Formula; Space group; Case; Method; Remark; Result; measured
Ti₃S; P6₃22, hexagonal; -; WC; -; theoretical band-gap energy 0.00 eV; Ti3S (phase not stated): band gap = 0 eV (metallic, no gap)
InVO4; I41/a; -; PBEsol; -; theoretical direct gap E_g,dir 1.681 eV; -
Li₂GaMnSe₄; P2/m, monoclinic; -; PET-OMat-S (machine-learned potential); -; bulk modulus 43 GPa; -
InGa₂NAs₂; Imm2, orthorhombic; -; MACE-MPA-0 (machine-learned potential); -; bulk modulus 72 GPa; -
Zr₆Al₂PN; C2/m, monoclinic; -; PBEsol; -; E_form -0.92 eV atom⁻¹; -
Fe₆Pd₅Ni; Immm, orthorhombic; -; PET-OMat-S (machine-learned potential); -; volume 13.4 Å3/atom; -
C₅H₆N₂O₅; P1̄, triclinic; under an applied pressure of 4 GPa; GW (G₀W₀@r2SCAN); -; theoretical band-gap energy 4.69 eV; -
antiperovskite Li₃SeH; -; (111) biaxial strain, ε = -0.5%; LDA; -; theoretical band-gap energy 3.63 eV; -
Bi₃Sb₂Te₂; C2/m, monoclinic; -; r²SCAN; -; volume 35.7 Å3/atom; -
HfRhCuZn; I4̄m2, tetragonal; fixed HfRhPtZn cell; LDA; -; theoretical band-gap energy 0.00 eV; -
LiCdInSe3; Cm; +3% biaxial strain in the (010) plane, other dimensions held; PBEsol; -; electron effective mass m* 0.14 m₀; -
In₅AlAs₂P₄; P1, triclinic; (010) biaxial strain, ε = +0.5%; HSE06; -; volume 25.7 Å3/atom; -
Ti₂CuAl; Pmmm, orthorhombic; (001) biaxial strain, ε = +1.5%; optB88-vdW; -; volume 15.5 Å3/atom; -
Be₂CuScTe₄; I4̄2m, tetragonal; -; PBEsol; -; static dielectric constant ε_0 11.4; -
Na₂MnS₂; Ibam, orthorhombic; -; PBEsol; not the ground state; "polycrystalline transverse sound velocity 2.302 km/s; Θ_D (elastic) 276.6 K"; -
Co4PtAl5; P4/mmm; -; SevenNet-l3i5 (machine-learned potential); -; "Hill shear modulus 65.55 GPa; Young's modulus (Voigt–Reuss–Hill average) 175.8 GPa; stiffness matrix element C11 238.6 GPa; stiffness matrix element C12 153.2 GPa; stiffness matrix element C13 159.4 GPa; stiffness matrix element C33 236.3 GPa"; -
CoRh3Sb4S4; R3; -; HSE06; -; "theoretical direct gap E_g,dir 1.840 eV; hole eff. mass (directional harmonic avg.) 0.355 m₀"; -
Cs4KCuO2Se; P4/mmm; -; GW (G₀W₀@r2SCAN); -; theoretical band-gap energy 1.91 eV; -
HgPbSe; P3m1, trigonal; -; LDA; doubtful: it includes the strain energy of another functional's geometry; E_form -0.22 eV atom⁻¹; -
TmMn₂Sn₂; I4/mmm, tetragonal; -; HSE06; doubtful: it relaxed to a cell whose proportions differ from the given one's by over 8%; "density of states N(E) averaged over approximately E_F ± 0.2 eV 0.339 states/eV per atom; spin polarization near E_F -49.04 %; largest on-site spin moment 4.347 Bohr magnetons"; -
HfNbMnFe; F4̄3m, cubic; -; r²SCAN; -; "density of states N(E) averaged over approximately E_F ± 0.2 eV 0.289 states/eV per atom; mean Fermi speed 4.056 10⁵ m/s; Hill shear modulus 97.77 GPa; Young's modulus (Voigt–Reuss–Hill average) 253.4 GPa; stiffness matrix element C11 409.4 GPa; stiffness matrix element C12 105.8 GPa"; -
C6H14O5; C2; at 3 GPa; HSE06+D3; -; volume 6.7 Å3/atom; -
SnHg₂Cd₃Se₆; C2, monoclinic; -; v2-sregTM; -; density of states N(E) averaged over approximately E_F ± 0.4 eV 0.146 states/eV per atom; -
CsTaI₃; P6₃/mmc, hexagonal; -; PBEsol; -; volume 36.7 Å3/atom; -